DFT results

[DFT-PBEsol] tetragonal YLuAl2O6 [I-42m]: minimum optical phonon frequency ω_min at the Γ point (imaginary modes negative) = -190.3 1/cm
[MACE-MPA-0 (machine-learned potential)] monoclinic HfTa3Si3Ge [Pm]: minimum optical phonon frequency ω_min at the Γ point (imaginary modes negative) = 86.35 1/cm
[GFN1-xTB (tight binding)] rhombohedral InB3P4 [R3m]: minimum optical phonon frequency ω_min at the Γ point (imaginary modes negative) = 32.67 1/cm
[DFT (LDA)] AlInN2 [R-3m], +2.25% uniaxial strain along [0001]: minimum optical phonon frequency ω_min at the Γ point (imaginary modes negative) = 176.0 1/cm, average electronic part of the relative permittivity = 7.295